Simulation summary

ScTi2ZnN (P4/mmm) was studied in r²SCAN, where its EFG Vzz (N) equals 0.58 ×10²¹ V/m², its N quadrupolar asymmetry parameter ηQ equals 0.00, its magnitude of the N quadrupole coupling constant equals 0.286 MHz and its highest-frequency N NQR line equals 0.215 MHz.
Within HSE, Br4 Na1 Rb1 Zn1 (P21/m) is found to have a calculated bandgap of 4.89 eV.
Within r²SCAN, La2Zn4In3Al (P-4m2) is found to have an E_form of -0.47 eV per atom.
tetragonal CsPb2Cl5 (I4/mcm) was studied in r²SCAN+rVV10, where its Cl 3p-band center vs. VBM (occupied states) equals -1.42 eV.
paraelectric hexagonal YMnO3 (P63/mmc) was studied in r²SCAN+U, where its rate of change of the band gap with pressure equals 8.9 meV/GPa, its calculated band-gap deformation potential dE_g/d ln V equals -1.52 eV, its calculated rate of change of the minimum vertical gap with the natural logarithm of volume equals -2.18 eV, its relative change in magnetic moment per unit volumetric strain, (dM/M)/(dV/V) equals 0.29 and its modulus of hydrostatic compression equals 171 GPa.
Sr4LaSe5 (I4/mmm) was studied in r²SCAN+rVV10, where its average Bader charge of Sr equals 1.48 e, its average Bader charge of La equals 1.63 e and its average Bader charge of Se equals -1.51 e.
C4H8F2O6Pb2S2 (C2/c) was studied in r²SCAN+rVV10, where its n(Pb 6s) per atom summed over filled states equals 1.9, its Pb 6s-band center vs. VBM (occupied states) equals -4.59 eV, its n(Pb 6p) per atom summed over filled states equals 0.8, its Pb 6p-band center vs. VBM (occupied states) equals -3.91 eV, its n(H 1s) per atom summed over filled states equals 0.7 and its H 1s-band center vs. VBM (occupied states) equals -4.83 eV.
Ba2 Co1 N1 Pt1 (P4/mmm) was studied in HSE, where its calculated bandgap equals 0.00 eV.
Within r²SCAN+U, Fe1 Ge1 O3 (C2/c) is found to have a modulus of rigidity (G) of 35.4 GPa, a Young modulus of 95.6 GPa, a Poisson's ratio ν of 0.35, a ρ of 4.74 g/cm^3, a modulus of hydrostatic compression of 97.6 GPa and an AU of 0.89. Experimentally, Fe1 Ge1 O3 (phase not stated) has a bulk modulus of 90 GPa.
Within r²SCAN, the 193Ir Mössbauer spectrum of Rh3IrZn (C2/m) is found to have an Ir Mössbauer isomer shift with respect to iridium metal of 0.56 mm/s.
Li1 Mn2 O10 P3 (P21/m) was studied in r²SCAN+U, where its magnetic moment per atom equals 0.00 μB/atom.
Nb1 Ni1 Ta1 (Fddd) was studied in r²SCAN, where its magnitude of the Nb quadrupole coupling constant equals 38.6 MHz, its highest-frequency Nb NQR line equals 6.13 MHz, its EFG Vzz (Ni) equals 3.57 ×10²¹ V/m², its Ni quadrupolar asymmetry parameter ηQ equals 0.53, its magnitude of the Ni quadrupole coupling constant equals 14.0 MHz and its highest-frequency Ni NQR line equals 7.31 MHz.
Within r²SCAN+U, Cu1 F6 In1 Rb1 (Imma) is found to have a convex hull distance ΔE_hull of 30 meV per atom and a ρ of 4.11 g/cm^3.
Ga1 La2 P3 Pd4 (P-4m2) was studied in r²SCAN, where its average Bader charge of La equals 1.63 e, its average Bader charge of Pd equals -0.45 e, its average Bader charge of Ga equals 0.32 e and its average Bader charge of P equals -0.59 e.
Within r²SCAN, Ag4 Ca5 Zn1 (P4/mmm) is found to have a volume of 24.9 A^3/atom.
B2 Mn1 Ta2 (P4/mbm) was studied in r²SCAN (remark: metallic, and in good metals electrons carry most of the heat), where its Pugh ratio (K/G) equals 1.25, its longitudinal wave speed cL equals 6.38 km s⁻¹, its transverse elastic wave velocity vt equals 3.97 km s⁻¹, its average speed of sound equals 4.37 km s⁻¹, its θD equals 582 K and its κph,min equals 1.6 W/(m K).
Within r²SCAN, Ga1 La5 Mg4 (P4/mmm) is found to have a μ0M of 0.015 T and a degree of spin polarisation at the Fermi energy of 1 %.
Al1 Cs1 F6 K2 (P21/c) was studied in r²SCAN, where its n(Cs 5p) per atom summed over filled states equals 5.9, its Cs 5p-band center vs. VBM (occupied states) equals -5.04 eV, its n(K 3p) per atom summed over filled states equals 6.0, its K 3p-band center vs. VBM (occupied states) equals -9.75 eV, its n(Al 3p) per atom summed over filled states equals 0.5 and its Al 3p-band center vs. VBM (occupied states) equals -2.47 eV.
Within r²SCAN, C2 Gd1 K1 O6 (C2/c) is found to have an average spin moment per Gd atom including induced moments of 7 Bohr magnetons.
Within r²SCAN, Hf1 Zn4 (Imma) is found to have a color coordinate L* of 80, a CIELAB a* of -3, a b* coordinate in CIELAB colour space of 5 and a chroma in the CIE L*a*b* colour space of 6.
La3 Si2 Zn4 (C2/m) was studied in r²SCAN, where its elastic constant C46 equals -1.5 GPa.
Au1 Pd4 Rh1 (C2/m) was studied in r²SCAN, where its intraband plasma frequency equals 5.09 eV, its root-mean-square Fermi velocity equals 4.00 ×10⁵ m/s, its electrical resistivity times electron MFP equals 9.57 ×10⁻¹⁶ Ω m², its lowest Drude plasma frequency equals 4.64 eV, its Drude plasma energy (maximum over directions) equals 5.54 eV and its resistivity–mean free path product along the best axis equals 7.96 ×10⁻¹⁶ Ω m².
Ir3 Nb2 Ta1 (P4/mmm) was studied in r²SCAN, where its electronic density of states N(EF) with SO coupling equals 0.74 per eV per atom and its SOC-corrected cohesive energy equals 7.17 eV per atom.
The 119Sn Mössbauer spectrum of La2SnN (Cccm) was studied in r²SCAN+rVV10, where its chemical isomer shift of tin relative to SnO2 or CaSnO3 equals 2.18 mm/s, its tin quadrupole splitting Δ equals 1.69 mm/s, its EFG Vzz (Sn) equals -19.2 ×10²¹ V/m² and its Sn quadrupolar asymmetry parameter ηQ equals 0.64.
Within r²SCAN with spin–orbit coupling, Cr1 Ra1 S2 (P4/nmm) is found to have a magnetic anisotropy energy density of 0.37 MJ/m³ and an anisotropy energy E_ani of 0.23 meV per magnetic atom.
Si3 Sr3 Zn2 (Cmcm) was studied in r²SCAN, where its product of resistivity and electron mean free path along the least favourable axis equals 51.2 ×10⁻¹⁶ Ω m².
Ag2 Cr2 O6 Pd1 (C2/m) was studied in r²SCAN+U, where its elastic constant C11 equals 218 GPa, its elastic constant C12 equals 71.9 GPa, its elastic constant C13 equals 68.9 GPa, its elastic constant C22 equals 215 GPa, its elastic constant C23 equals 70.7 GPa and its elastic constant C33 equals 262 GPa.
Within r²SCAN, Cu2 Mn1 S2 Se2 Sn1 (C2) is found to have a volume of 21.9 A^3/atom.
Sn4AsTeSe2 (P2/m) was studied in r²SCAN+rVV10, where its reflectivity (450 nm) equals 68 %, its reflectivity (550 nm) equals 71 %, its reflectivity (633 nm) equals 71 % and its reflectivity (650 nm) equals 71 %.
Ag1 Au1 Sb1 Te3 (P21/m) was studied in r²SCAN+rVV10, where its volume equals 27.5 A^3/atom.
Se5 Sr1 Y4 (C2/m) was studied in r²SCAN+rVV10, where its reflection dip wavelength λ_dip equals 420 nm and its reflectivity at the dip equals 6 %.
TmYCr2O8 (F222) was studied in r²SCAN+U, where its effective valence band density of states (300 K) equals 3.9e+20 cm⁻³, its ΔE to next VB (same spin) equals 0.01 eV and its absolute energy difference between the majority- and minority-spin VBMs equals 2.08 eV.